First-principles data

We ran DFT-PBEsol on a BaAg2AlSe4(0 0 1) slab in I222 (12.0 Å film) and found that its density of states within about 0.2 eV of the Fermi level is 0.328 states/eV per atom. We ran LDA+SOC on a (001) slab of YbPdZn (about 8 Å thick, with Ce for the outermost Yb) (remark: doubtful) and found that its density of states within about 0.2 eV of the Fermi level is 2.218 states/eV per atom.